{"formula": "Al7BN8", "sg": "Cm, no. 8", "case": "point defect Pb_Al, an ordered alloy, on the 4b site with 4 N neighbours at a mean 1.90 Å", "xc": "DD-RSH-CAM", "remark": "this method missed its lab check on levels", "emission linewidth at 300 K for hole capture by the 0 charge state [eV]": 0.66}
{"formula": "ordered Hf0.5Zr0.5O2", "sg": "Cmmm, no. 65", "case": "point defect Ag_Hf", "xc": "DD-RSH-CAM", "free-to-bound emission linewidth at 300 K (electron capture in charge state -2) [eV]": 0.76}
{"formula": "GaAl7N8", "sg": "Cm", "case": "Ag on Al's site, an ordered alloy, on the 2a site with 4 N neighbours at a mean 1.90 Å", "xc": "DD-RSH-CAM", "free-to-bound emission linewidth at 300 K (electron capture in charge state -1) [eV]": 0.55}
{"formula": "MgZn7Se8", "sg": "F-43m", "case": "Au on Zn's site, an ordered alloy, on the 4b site with 4 Se neighbours at a mean 2.47 Å", "xc": "HSE06", "remark": "a charge may not be stable", "free-to-bound emission linewidth at 300 K (electron capture in charge state 0) [eV]": 0.25}
{"formula": "rhombohedral barium titanate", "sg": "R3m, no. 160", "case": "point defect Ag_i", "xc": "DD-RSH-CAM", "remark": "a lower state may be missing; this method missed its lab check on levels", "free-to-bound emission linewidth at 300 K (electron capture in charge state +2) [eV]": 0.76}
{"formula": "ordered Mg0.5Zn0.5Se", "sg": "P-4m2, no. 115", "case": "point defect Sc_Zn, an ordered alloy", "xc": "DD-RSH-CAM", "remark": "this method missed its lab check on levels", "emission linewidth at 300 K for hole capture by the 0 charge state [eV]": 0.33}
{"formula": "ordered Mg0.75Cd0.25Te", "sg": "P-43m, no. 215", "case": "point defect Pd_Cd, an ordered alloy", "xc": "DD-RSH-CAM", "free-to-bound emission linewidth at 300 K (electron capture in charge state 0) [eV]": 0.29}
{"formula": "wurtzite CdS", "sg": "P63mc", "case": "interstitial Pt", "xc": "HSE06", "remark": "a lower state may be missing; a charge may not be stable; this method missed its lab check on levels", "free-to-bound emission linewidth at 300 K (electron capture in charge state +1) [eV]": 0.35}
{"formula": "zinc-blende aluminum phosphide", "case": "point defect Li_Al", "xc": "DD-RSH-CAM", "remark": "a charge may not be stable", "free-to-bound emission linewidth at 300 K (electron capture in charge state -1) [eV]": 0.35}
{"formula": "ordered GeSe0.25S0.75", "sg": "P-1, no. 2", "case": "point defect Ga_Ge, an ordered alloy, on the 2i site with 3 S neighbours at a mean 2.44 Å", "xc": "DD-RSH-CAM", "remark": "a charge may not be stable; this method missed its lab check on levels", "free-to-bound emission linewidth at 300 K (electron capture in charge state 0) [eV]": 0.35}
{"formula": "ordered In0.25Al0.75As", "sg": "P-43m, no. 215", "case": "substitutional vanadium impurity at the aluminum site, an ordered alloy", "xc": "DD-RSH-CAM", "remark": "this method missed its lab check on levels", "emission linewidth at 300 K for hole capture by the -1 charge state [eV]": 0.26}
{"formula": "ordered Ga0.75Al0.25P", "sg": "P-43m, no. 215", "case": "point defect B_P, an ordered alloy", "xc": "HSE06", "free-to-bound emission linewidth at 300 K (electron capture in charge state -1) [eV]": 0.31}
{"formula": "ordered Ga0.25Al0.75P", "sg": "P-43m, no. 215", "case": "point defect Sn_P, an ordered alloy", "xc": "HSE06", "remark": "not checked against measurements", "free-to-bound emission linewidth at 300 K (electron capture in charge state 0) [eV]": 0.32}
{"formula": "ordered ZnSe0.25S0.75", "sg": "P-43m, no. 215", "case": "point defect N_S, an ordered alloy", "xc": "DD-RSH-CAM", "remark": "not converged with the cell's size; this method missed its lab check on levels", "free-to-bound emission linewidth at 300 K (electron capture in charge state 0) [eV]": 0.45}
{"formula": "zirconium silicate", "sg": "I4_1/amd, no. 141", "case": "point defect Ce_Si", "xc": "DD-RSH-CAM", "remark": "a charge may not be stable; not checked against measurements", "emission linewidth at 300 K for hole capture by the -1 charge state [eV]": 0.83}
{"formula": "zinc-blende boron phosphide", "sg": "F-43m, no. 216", "case": "Er-on-B substitution", "xc": "HSE06", "remark": "not converged with the cell's size", "free-to-bound emission linewidth at 300 K (electron capture in charge state +1) [eV]": 0.23}